Simulation summary

At the PBEsol level, Cr5Ir (space group P4/mmm) (-1.5% biaxial strain in the (001) plane) (remark: doubtful) shows a largest spin moment on one atom of 0.221 μB.